Relaxed structures from a DFT study of interstitial H near the interface of SiO2 on Si(111)

They can include metastable forms and reference structures, such as a clean host or a free molecule. Learned potentials proposed many of the starting structures, and made any amorphous part.

A periodic cell (H6O85Si182), relaxed in r2SCAN:
273
Lattice="11.5491 0 0 0 13.3358 0 -0.2515 0.7446 30.4363" pbc="T T T"
Si 9.521 3.623 0.536
Si 7.614 0.191 0.662
Si 11.417 0.266 0.692
Si 0.002 6.9 0.714
Si 3.742 6.921 0.719
Si 1.837 10.262 0.712
Si 5.584 10.342 0.684
Si 9.555 10.253 0.672
Si 3.762 0.369 0.795
Si 1.924 3.433 0.751
Si 5.654 3.586 0.811
Si 7.577 6.853 0.827
Si 7.563 9.162 1.35
Si 7.634 2.456 1.384
Si 11.427 2.493 1.437
Si 1.832 12.503 1.439
Si 1.875 5.712 1.46
Si 9.581 5.805 1.452
Si 3.74 9.14 1.509
Si 11.471 9.131 1.478
Si 5.668 12.52 1.515
Si 9.533 12.455 1.5
Si 5.639 5.801 1.58
Si 3.802 2.488 1.749
Si 7.651 2.454 3.779
Si 11.468 2.473 3.815
Si 1.873 5.757 3.832
Si 9.582 5.787 3.815
Si 7.616 9.142 3.754
Si 11.48 9.122 3.833
Si 1.85 12.473 3.815
Si 5.686 5.8 3.909
Si 3.778 9.13 3.859
Si 5.699 12.481 3.869
Si 9.557 12.457 3.851
Si 3.796 2.468 4.039
Si 9.557 1.35 4.617
Si 7.646 4.677 4.594
Si 11.487 4.679 4.632
Si 1.853 7.992 4.612
Si 5.716 8.035 4.63
Si 9.537 8.02 4.587
Si 7.627 11.343 4.616
Si 11.488 11.344 4.625
Si 3.769 11.358 4.636
Si 1.828 1.342 4.652
Si 5.75 1.351 4.677
Si 3.779 4.7 4.722
Si 1.855 1.33 7.009
Si 5.752 1.339 7.022
Si 9.575 1.344 6.979
Si -0.046 4.677 6.985
Si 7.664 4.678 6.957
Si 1.876 7.992 6.974
Si 5.737 8.021 6.987
Si 9.565 8.009 6.963
Si -0.046 11.332 6.986
Si 3.796 11.342 7
Si 7.656 11.336 6.981
Si 3.803 4.686 7.05
Si 3.803 0.233 7.781
Si 7.668 0.22 7.786
Si 11.482 0.212 7.785
Si 1.868 3.56 7.779
Si 5.751 3.572 7.773
Si 9.576 3.568 7.761
Si -0.057 6.899 7.768
Si 3.812 6.911 7.788
Si 7.652 6.895 7.775
Si 1.873 10.207 7.775
Si 5.733 10.235 7.781
Si 9.578 10.223 7.777
Si 1.889 3.557 10.123
Si 5.778 3.569 10.122
Si 9.595 3.569 10.114
Si -0.033 6.89 10.134
Si 3.838 6.891 10.139
Si 7.67 6.891 10.145
Si 1.894 10.183 10.138
Si 5.763 10.219 10.139
Si 9.598 10.215 10.146
Si -0.052 13.537 10.141
Si 3.82 13.559 10.146
Si 7.678 13.555 10.139
Si -0.044 2.438 10.882
Si 7.692 2.447 10.92
Si 3.84 2.478 10.874
Si 1.906 5.779 10.904
Si 9.593 5.784 10.932
Si 3.845 9.101 10.927
Si 1.885 12.41 10.88
Si 5.755 12.439 10.919
Si 5.751 5.772 10.951
Si -0.042 9.094 10.965
Si 7.684 9.108 10.953
Si 9.573 12.431 10.955
Si -0.02 2.435 13.221
Si 3.864 2.502 13.216
Si 1.893 12.382 13.221
Si 7.723 2.45 13.279
Si 1.927 5.783 13.259
Si 5.772 5.769 13.324
Si 9.617 5.785 13.296
Si -0.039 9.075 13.345
Si 3.894 9.078 13.278
Si 7.713 9.09 13.326
Si 5.77 12.428 13.274
Si 9.563 12.431 13.322
Si 1.948 1.31 13.823
Si 5.764 1.349 13.966
Si 0.006 4.654 14.01
Si 1.951 8.001 14.04
Si 3.838 11.303 14.011
Si 9.635 1.328 14.095
Si 3.823 4.699 14.147
Si 7.71 4.663 14.096
Si 5.818 7.971 14.138
Si -0.062 11.318 14.063
Si 9.588 7.958 14.224
Si 7.652 11.297 14.171
Si 2.009 1.263 16.101
Si 5.758 1.295 16.289
Si 0.058 4.652 16.346
Si 3.845 11.249 16.347
Si 2.015 7.982 16.381
Si -0.103 11.274 16.417
Si 9.7 1.292 16.472
Si 7.769 4.566 16.46
Si 6.035 7.847 16.502
Si 3.826 4.703 16.579
Si 9.591 7.848 16.649
Si 7.615 11.256 16.581
Si 0.154 13.525 17.035
Si 3.865 13.483 17.02
Si 1.893 3.387 17.091
Si 5.778 3.493 17.097
Si 1.863 10.223 17.06
Si 7.671 13.569 17.096
Si 9.74 3.527 17.226
Si 0.123 6.866 17.17
Si 3.993 7.057 17.306
Si 5.656 10.039 17.27
Si 9.549 10.109 17.331
Si 7.872 6.483 17.808
H 3.832 13.561 18.501
O 0.615 13.736 18.616
O 7.405 0.511 18.702
O 1.619 2.961 18.679
O 1.778 10.362 18.691
O 5.713 3.62 18.827
O 9.926 3.714 18.873
O 5.311 9.845 18.905
O 6.519 6.215 18.988
O 4.109 7.461 18.956
O 9.529 10.057 18.994
O 8.888 6.068 19.146
Si 0.716 6.778 19.433
Si 1.234 1.613 19.492
Si 5.68 5.031 19.537
H 2.048 6.155 19.587
Si 9.855 4.997 19.89
Si 4.561 8.76 19.869
O 0.77 8.308 20.035
Si 1.69 9.645 20.125
Si 7.998 13.342 20.097
O 11.233 5.791 20.221
O 7.873 11.737 20.185
O 9.548 13.761 20.205
O 2.544 1.079 20.27
Si 8.854 10.467 20.401
O 0.113 1.949 20.6
O 3.213 9.319 20.566
O 4.849 5.074 20.867
O 5.537 8.436 21.139
O 7.96 9.297 21.06
O 1.072 10.728 21.142
O 7.2 0.725 21.273
Si 10.604 0.953 21.302
O 9.476 4.355 21.36
O 10.004 10.815 21.461
O 4.729 1.563 21.557
Si 3.126 1.557 21.688
O -0.18 12.996 21.901
O 2.598 3.054 22.039
Si 6.69 9.141 22.049
Si -0.135 11.377 21.98
Si 6.026 0.985 22.311
O 9.883 1.903 22.405
Si 4.991 5.433 22.466
Si 10.152 3.505 22.585
O 6.51 5.964 22.608
O 1.409 7.189 22.565
O 0.188 3.727 22.735
O 6.217 10.548 22.689
H 0.535 7.471 22.844
O 3.856 6.498 22.881
O 2.614 13.893 22.862
O 5.617 12.995 23.09
Si 1.677 3.533 23.294
O 4.924 4.093 23.349
O 6.567 2.052 23.386
O 7.118 8.297 23.375
O 0.037 10.91 23.503
Si 2.402 6.477 23.62
O 2.111 4.932 23.916
Si 6.978 6.799 23.928
Si 5.981 11.638 23.852
O 9.57 3.964 24.015
Si 5.923 3.214 24.275
Si 2.074 0.851 24.369
O 1.911 2.458 24.494
O 8.372 6.255 24.551
O 0.592 13.616 24.603
O 4.72 11.315 24.797
O 7.269 11.831 24.833
O 7.153 4.019 24.913
H 9.705 13.147 24.873
Si 8.601 4.711 25.039
O 5.762 6.573 24.996
Si 0.669 10.662 24.954
O 2.233 11.018 25.022
O 2.288 7.17 25.078
O 0.545 9.097 25.282
O 3.118 13.464 25.385
O 5.02 2.677 25.495
Si 3.448 11.885 25.611
Si 10.971 13.099 25.6
O -0.13 11.587 26.01
Si 1.376 7.998 26.118
Si 7.459 12.045 26.432
O 9.134 4.646 26.565
Si 5.662 6.287 26.595
O 7.409 13.614 26.822
O 10.864 0.668 26.923
O 0.229 7.177 26.932
O 8.857 11.37 26.903
Si 5.039 3.236 27.017
O 5.663 4.731 27.021
O 6.983 7.024 27.123
O 4.308 6.899 27.188
O 2.356 8.634 27.24
O 6.291 11.302 27.229
O 3.711 11.644 27.196
O 3.559 3.286 27.619
O 8.47 2.435 27.778
O 10.929 3.159 27.831
O 10.54 9.409 27.778
O 1.518 1.709 27.928
O 5.904 2.211 27.905
Si 9.418 3.725 27.875
Si 7.285 1.386 27.995
Si -0.084 1.643 28.046
Si 3.696 8.14 28.003
O 4.773 9.332 27.983
Si 4.939 10.934 27.989
O 9.388 7.08 28.108
Si 10.821 7.825 28.072
Si 9.22 10.312 28.073
O 7.977 9.269 28.2
Si 7.886 7.657 28.271
Si 2.627 2.579 28.717
O 9.195 4.457 29.308
O 11.029 1.048 29.484
O -0.034 7.645 29.511
O 3.395 7.679 29.509
O 9.395 11.115 29.46
O 5.046 11.409 29.52
O 7.375 14.045 29.456
O 3.475 1.529 29.624
O 1.922 3.756 29.597
O 7.184 7.259 29.653
H 1.607 10.966 29.655
H 5.236 4.361 29.767

A periodic cell (H13O170Si364, charge +1), relaxed in HSE06:
547
Lattice="11.5491 13.3358 0 -11.5491 13.3358 0 -0.2515 0.7446 30.4363" pbc="T T T"
Si -2.007 3.618 0.566
Si -2.005 16.949 0.584
Si -0.105 0.281 0.703
Si 0.023 6.902 0.738
Si 3.762 6.919 0.722
Si -5.95 10.335 0.699
Si -1.965 10.259 0.685
Si 1.847 10.277 0.735
Si 5.601 10.336 0.693
Si -3.942 13.537 0.672
Si 7.604 13.542 0.658
Si -0.104 13.613 0.708
Si 0.024 20.236 0.737
Si 3.753 20.265 0.744
Si -1.966 23.594 0.676
Si 1.849 23.613 0.737
Si 1.953 3.455 0.759
Si -7.773 13.728 0.799
Si 3.779 13.728 0.804
Si 1.954 16.789 0.765
Si -5.874 16.929 0.84
Si 5.673 16.934 0.842
Si -3.937 20.185 0.836
Si -3.935 6.855 0.857
Si 7.587 9.165 1.347
Si -3.962 9.169 1.359
Si -3.901 15.795 1.416
Si 7.648 15.8 1.408
Si -0.091 2.505 1.451
Si 1.897 5.724 1.482
Si -1.94 5.803 1.487
Si -0.059 9.137 1.499
Si 3.752 9.144 1.51
Si -7.799 9.151 1.528
Si -9.699 12.52 1.452
Si -5.879 12.523 1.518
Si -2.005 12.471 1.485
Si 1.853 12.518 1.454
Si 5.673 12.523 1.515
Si 9.54 12.473 1.473
Si -0.087 15.836 1.459
Si -1.942 19.14 1.483
Si 1.894 19.057 1.492
Si -0.06 22.473 1.495
Si -5.884 19.149 1.585
Si 5.661 19.153 1.591
Si -7.73 15.838 1.768
Si 3.821 15.839 1.773
Si -0.08 2.492 3.825
Si -1.966 5.801 3.842
Si 1.872 5.776 3.847
Si -0.075 9.14 3.848
Si -3.936 9.157 3.76
Si 7.614 9.156 3.75
Si -9.703 12.498 3.822
Si -2.004 12.479 3.839
Si 1.846 12.497 3.824
Si 9.545 12.48 3.829
Si -3.905 15.804 3.801
Si -0.079 15.826 3.832
Si 7.645 15.806 3.795
Si -1.967 19.138 3.839
Si -0.075 22.476 3.844
Si -7.777 9.15 3.871
Si 3.772 9.146 3.858
Si -5.862 12.495 3.869
Si 5.689 12.496 3.866
Si 1.869 19.111 3.854
Si -5.864 19.156 3.915
Si 5.682 19.157 3.921
Si -7.76 15.822 4.055
Si 3.789 15.823 4.059
Si -3.909 4.696 4.603
Si -0.058 4.696 4.647
Si -2.016 8.04 4.597
Si 1.85 8.015 4.612
Si -5.839 8.058 4.638
Si 5.712 8.058 4.63
Si -7.789 11.381 4.639
Si -3.93 11.362 4.608
Si -0.073 11.372 4.615
Si 3.761 11.377 4.633
Si 7.621 11.361 4.601
Si -1.994 14.702 4.621
Si 9.555 14.703 4.614
Si -3.908 18.032 4.602
Si -0.062 18.031 4.649
Si -2.016 21.376 4.594
Si 1.849 21.351 4.616
Si -0.074 24.708 4.609
Si 3.778 4.722 4.727
Si -9.725 14.699 4.666
Si -5.807 14.7 4.681
Si 1.825 14.697 4.671
Si 5.744 14.701 4.679
Si 3.776 18.057 4.733
Si -3.912 4.706 6.961
Si -0.065 4.703 6.995
Si -2.008 8.039 6.969
Si 1.851 8.027 6.965
Si -5.841 8.052 6.993
Si 5.71 8.053 6.986
Si -7.782 11.376 6.997
Si -3.922 11.36 6.97
Si -0.08 11.372 6.972
Si 3.767 11.375 6.993
Si 7.628 11.361 6.964
Si -9.718 14.695 7.02
Si -5.824 14.696 7.022
Si -1.998 14.703 6.98
Si 1.83 14.695 7.024
Si 5.726 14.697 7.021
Si 9.551 14.703 6.975
Si -3.911 18.042 6.961
Si -0.067 18.038 6.997
Si -2.007 21.375 6.965
Si 1.851 21.362 6.968
Si -0.079 24.708 6.966
Si 3.778 4.715 7.051
Si 3.777 18.05 7.058
Si 1.837 10.249 7.75
Si 1.836 23.585 7.75
Si -0.093 0.245 7.787
Si -1.997 3.593 7.751
Si 1.849 3.589 7.789
Si -3.925 6.926 7.771
Si -0.073 6.932 7.757
Si 3.781 6.945 7.773
Si -5.848 10.271 7.776
Si -1.997 10.259 7.768
Si 5.702 10.272 7.77
Si -7.772 13.598 7.787
Si -3.907 13.574 7.775
Si -0.094 13.581 7.794
Si 3.778 13.597 7.787
Si 7.643 13.574 7.772
Si -5.824 16.931 7.762
Si -1.997 16.929 7.755
Si 1.846 16.925 7.794
Si 5.725 16.93 7.765
Si -3.924 20.263 7.768
Si -0.074 20.268 7.757
Si 3.779 20.279 7.783
Si -1.996 23.595 7.762
Si -1.998 3.6 10.099
Si 1.85 3.593 10.133
Si -3.927 6.931 10.136
Si -0.063 6.934 10.117
Si 3.778 6.935 10.117
Si 1.827 10.244 10.103
Si -5.847 10.268 10.132
Si -1.995 10.265 10.134
Si 5.703 10.271 10.127
Si -3.918 13.573 10.124
Si 7.631 13.576 10.121
Si 11.451 13.58 10.142
Si -5.819 16.93 10.104
Si -1.998 16.936 10.102
Si 1.848 16.929 10.139
Si 5.73 16.93 10.107
Si -3.926 20.268 10.133
Si -0.063 20.27 10.116
Si 3.777 20.266 10.128
Si -1.994 23.601 10.127
Si 1.829 23.578 10.102
Si -7.773 13.599 10.151
Si -0.099 13.582 10.15
Si 3.775 13.6 10.151
Si -0.089 2.482 10.882
Si -1.985 5.826 10.882
Si 1.864 5.817 10.91
Si -0.087 9.14 10.944
Si -7.785 9.155 10.88
Si -3.916 9.162 10.915
Si 3.765 9.159 10.873
Si -9.711 12.458 10.88
Si -5.843 12.483 10.934
Si 1.838 12.459 10.884
Si 5.707 12.485 10.931
Si -7.748 15.849 10.885
Si -3.903 15.798 10.881
Si -0.09 15.82 10.892
Si 3.801 15.849 10.889
Si 7.647 15.8 10.883
Si -5.859 19.143 10.898
Si 5.692 19.141 10.91
Si -1.984 19.163 10.881
Si 1.858 19.151 10.919
Si -3.915 22.5 10.909
Si -0.087 22.477 10.94
Si -2.021 12.476 10.965
Si 9.529 12.476 10.957
Si -0.084 2.484 13.221
Si -1.97 5.83 13.227
Si 3.756 9.158 13.21
Si -9.72 12.443 13.223
Si 1.827 12.444 13.228
Si -3.89 15.791 13.227
Si -0.086 15.823 13.235
Si 7.66 15.796 13.229
Si -7.733 15.874 13.23
Si 3.815 15.878 13.234
Si -1.969 19.17 13.228
Si 3.758 22.487 13.218
Si 1.873 5.816 13.271
Si -0.103 9.131 13.32
Si -3.913 9.165 13.274
Si -5.846 12.483 13.298
Si -2.047 12.485 13.339
Si 5.701 12.49 13.294
Si 9.503 12.487 13.328
Si -5.871 19.134 13.254
Si 1.867 19.149 13.283
Si 5.685 19.13 13.268
Si -3.912 22.507 13.269
Si -0.098 22.471 13.316
Si -9.664 14.706 13.831
Si 1.885 14.708 13.838
Si -3.887 4.694 13.929
Si -5.856 8.042 13.942
Si 5.693 8.047 13.925
Si -3.894 18.032 13.9
Si -0.056 4.7 14.015
Si 1.866 8.035 14.047
Si -7.784 11.357 14.021
Si 3.765 11.36 14.021
Si -5.833 14.737 14.018
Si 5.716 14.74 14.02
Si -0.066 18.037 14.04
Si -2.039 8.011 14.127
Si -0.119 11.37 14.069
Si -1.979 14.725 14.118
Si 9.573 14.723 14.107
Si -2.036 21.353 14.12
Si 1.862 21.37 14.053
Si -0.119 24.71 14.06
Si -3.961 11.352 14.181
Si 7.587 11.359 14.173
Si -7.779 18.061 14.172
Si 3.767 18.064 14.181
Si -9.622 14.683 16.112
Si 1.924 14.685 16.12
Si 5.678 8.054 16.238
Si -3.879 18.008 16.209
Si 7.687 17.995 16.241
Si -5.86 8.042 16.256
Si -0.025 4.709 16.36
Si 1.872 8.04 16.401
Si -7.812 11.343 16.365
Si 3.73 11.349 16.367
Si -0.181 11.363 16.427
Si -5.833 14.736 16.363
Si 5.713 14.751 16.363
Si -0.037 18.049 16.397
Si 1.878 21.377 16.408
Si -0.174 24.706 16.416
Si -2.078 7.945 16.52
Si -1.954 14.747 16.514
Si 9.604 14.746 16.497
Si -2.067 21.305 16.516
Si -4.005 11.327 16.597
Si 7.539 11.341 16.589
Si -7.783 18.067 16.619
Si 3.767 18.076 16.625
Si -7.756 13.584 17.024
Si 3.797 13.589 17.027
Si 1.811 3.449 17.143
Si -4.103 6.789 17.15
Si 1.764 10.278 17.098
Si -11.48 13.63 17.056
Si 0.067 13.627 17.059
Si 1.813 16.79 17.149
Si -5.749 16.972 17.129
Si -4.093 20.15 17.097
Si 1.764 23.617 17.094
Si -1.937 3.679 17.23
Si -0.044 6.923 17.159
Si -3.939 13.633 17.172
Si 7.612 13.648 17.162
Si -1.982 17.029 17.223
Si 5.796 16.981 17.153
Si -0.045 20.272 17.177
Si 3.852 7.051 17.284
Si -5.991 10.155 17.267
Si -2.064 10.162 17.304
Si 5.556 10.163 17.26
Si 3.853 20.394 17.307
Si -2.065 23.526 17.295
H -7.806 13.622 18.502
H 3.742 13.621 18.506
O -10.998 13.8 18.634
O 0.545 13.798 18.639
O 1.534 2.998 18.723
O -4.642 6.47 18.7
O 1.657 10.301 18.732
O 1.513 16.342 18.729
O -4.601 19.815 18.686
O 1.649 23.654 18.726
O -4.117 13.851 18.798
O 7.442 13.855 18.787
O -5.368 17.227 18.761
O 6.133 17.219 18.759
O -1.819 3.908 18.868
O 4.18 7.416 18.893
O 5.257 9.839 18.875
O -6.291 9.852 18.881
O -2.034 17.313 18.893
O 4.135 20.791 18.908
O -2.013 23.332 18.944
O -2.014 9.952 18.95
Si 0.171 6.81 19.485
Si -10.342 14.971 19.538
Si 1.198 14.973 19.538
Si 0.217 20.181 19.502
Si 6.56 18.514 19.643
Si -5.082 18.569 19.579
Si 4.558 8.713 19.831
H 1.213 5.826 19.857
Si -6.995 8.735 19.85
H 1.26 19.196 19.866
O -1.285 6.266 20.036
O 0.62 8.266 20.099
Si 1.631 9.539 20.144
O -3.568 11.67 20.115
O 7.974 11.701 20.148
O -1.228 19.589 20.108
O 0.628 21.636 20.121
Si -2.027 4.821 20.201
Si -3.519 13.273 20.165
Si 8.042 13.311 20.164
Si -1.985 18.178 20.234
Si 1.637 22.921 20.152
O 9.56 13.803 20.339
O -8.995 14.436 20.254
O 2.534 14.437 20.263
O -3.618 4.913 20.45
Si -2.639 10.376 20.377
O -2.009 13.788 20.354
Si -2.639 23.745 20.373
O 3.162 9.16 20.503
O 3.162 22.55 20.519
O -3.67 18.425 20.58
O 0.15 1.906 20.722
O 0.112 15.257 20.699
O -6.246 18.72 20.687
O 5.315 18.716 20.671
O -3.549 22.58 21.025
O -6.002 8.496 21.129
O 5.562 8.454 21.106
O -3.546 9.238 21.066
O 1.146 10.606 21.242
O 1.133 23.997 21.231
O -1.47 10.715 21.415
O -4.348 13.817 21.402
O 7.226 13.887 21.395
Si -0.884 14.205 21.421
Si 10.656 14.236 21.435
O -1.478 24.047 21.428
O -1.421 4.155 21.521
O 4.769 14.72 21.531
H -3.921 18.765 21.506
O -6.781 14.732 21.55
O -1.586 17.451 21.581
Si -8.38 14.8 21.692
Si 3.176 14.803 21.69
O -0.103 12.883 21.892
O -0.149 26.237 21.943
Si 6.734 9.133 22.023
Si -0.092 11.272 22.011
Si -0.108 24.629 22.025
Si -4.824 9.15 22.055
O -8.825 16.3 22.124
O 2.736 16.302 22.122
Si -6.368 18.817 22.308
Si 5.197 18.844 22.28
Si -5.525 14.197 22.395
Si 6.031 14.215 22.385
O 1.459 6.844 22.57
O -5.231 10.611 22.619
O 6.313 10.551 22.649
O -4.826 19.31 22.635
O 1.391 20.18 22.606
O -4.905 6.086 22.679
O -1.482 15.066 22.666
O 10.04 15.118 22.65
O 4.002 6.458 22.812
O -8.905 13.78 22.839
O 2.647 13.788 22.841
O 3.95 19.776 22.762
Si -1.115 3.35 22.87
H 0.671 7.266 22.912
Si -1.113 16.629 22.896
H 0.682 20.7 22.984
O 0.434 16.838 23.139
O -6.415 17.415 23.085
O 5.127 17.434 23.064
O 0.429 3.465 23.239
O 5.597 12.929 23.223
O -5.975 12.957 23.286
O -4.432 8.39 23.449
O -4.953 15.319 23.394
O 6.553 15.31 23.43
O -4.38 21.639 23.369
Si 1.99 3.392 23.511
Si 1.988 16.742 23.493
Si 2.575 6.351 23.629
O 0.012 10.846 23.55
Si 2.563 19.69 23.616
O 0.013 24.167 23.552
Si 6.043 11.55 23.887
Si -5.508 11.553 23.895
O 2.479 4.809 24.048
Si -4.517 6.88 24.014
Si -4.445 20.162 23.989
O -1.86 4.003 24.127
O 2.444 18.152 24.059
Si -5.553 16.576 24.173
Si 5.974 16.61 24.161
O -1.825 17.242 24.191
Si -9.278 14.042 24.403
Si 2.251 14.048 24.397
O -3.125 6.31 24.636
O -9.202 15.634 24.642
O 2.285 15.642 24.634
O -3.052 19.587 24.585
O -10.792 13.598 24.677
O 0.739 13.585 24.662
O -6.732 11.045 24.807
O 4.813 11.069 24.804
O -4.309 17.371 24.795
O 7.22 17.378 24.808
O -4.222 11.757 24.869
O 7.33 11.754 24.86
H -1.7 13.102 24.904
H 9.863 13.105 24.891
O 2.37 7.139 25.028
Si 0.721 10.586 24.966
O 2.298 10.894 24.956
O -5.682 19.897 25.005
O 2.38 20.486 25.021
Si 0.721 23.917 24.969
O 2.298 24.219 24.956
Si -2.909 4.746 25.071
Si -2.875 18.032 25.095
O 5.805 19.952 25.058
O 0.594 9.022 25.291
O -8.234 13.249 25.343
O 3.299 13.268 25.344
O 0.588 22.353 25.296
O -6.52 16.185 25.392
O 4.987 16.229 25.377
Si -8.002 11.665 25.588
Si 3.542 11.685 25.587
Si -0.44 13.059 25.642
Si -0.433 26.401 25.64
O 0.004 11.544 26.048
O 0.008 24.884 26.046
Si 1.464 7.937 26.106
Si 1.472 21.27 26.103
Si -4.02 11.978 26.465
Si 7.535 11.98 26.457
O -2.46 4.637 26.619
O -2.462 17.966 26.645
Si -5.789 19.609 26.613
Si 5.735 19.617 26.646
O 7.514 13.543 26.846
O -2.618 11.308 26.917
O 8.934 11.299 26.904
O -4.05 13.544 26.853
Si 5.086 16.61 26.945
O 0.333 7.137 26.964
O -0.564 13.969 26.956
O 10.979 13.968 26.957
Si -6.453 16.599 26.957
O -5.743 18.056 27.028
O 5.803 18.059 27.049
O 0.341 20.466 26.962
O -4.488 20.381 27.127
O 4.388 6.839 27.199
O -4.515 7.051 27.168
O 2.466 8.582 27.201
O -7.789 11.458 27.18
O 3.761 11.472 27.176
O 2.463 21.924 27.203
O -5.194 11.254 27.269
O 6.358 11.257 27.259
O 4.362 20.147 27.271
O -7.904 16.671 27.624
O 3.641 16.674 27.631
O -5.614 15.485 27.749
O 5.923 15.473 27.711
O -0.612 3.151 27.807
O -0.925 9.377 27.795
O -3.047 15.726 27.826
O 8.491 15.74 27.82
O -0.604 16.481 27.818
O -0.921 22.707 27.792
Si -2.126 3.703 27.901
O -9.971 15.125 27.926
O 1.584 15.115 27.937
Si -2.117 17.024 27.926
Si 3.772 8.083 28.012
O -6.673 9.237 28.038
O 4.879 9.246 28.027
Si -6.541 10.84 28.013
Si 5.011 10.85 28.005
Si -4.243 14.681 27.982
Si 7.301 14.69 27.965
Si 3.756 21.421 28.034
Si -0.018 1.664 28.052
O -2.086 7.056 28.098
Si -0.65 7.792 28.082
Si -2.24 10.278 28.103
Si -0.011 14.991 28.059
O -2.078 20.385 28.091
Si -0.641 21.123 28.08
Si -2.237 23.609 28.093
Si -3.58 7.636 28.307
O -3.479 9.245 28.267
Si -3.572 20.966 28.291
O -3.476 22.574 28.251
Si -8.856 15.977 28.719
Si 2.697 15.976 28.725
O -2.322 4.424 29.342
O -2.321 17.75 29.358
O -0.438 1.084 29.497
O 0.003 7.622 29.541
O 3.425 7.64 29.511
O -2.071 11.101 29.476
O -6.483 11.357 29.53
O 5.072 11.361 29.523
O -4.238 14.067 29.469
O 7.299 14.078 29.455
O -0.441 14.411 29.501
O 0.005 20.952 29.54
O 3.384 21.016 29.538
O -2.073 24.431 29.467
O 1.989 3.816 29.602
O -8.039 14.914 29.637
O 3.516 14.916 29.643
O 1.983 17.146 29.609
O -4.267 7.227 29.691
H 1.603 10.989 29.679
O -4.275 20.554 29.666
H 1.614 24.32 29.682
H -6.281 17.686 29.796
H 5.259 17.694 29.799
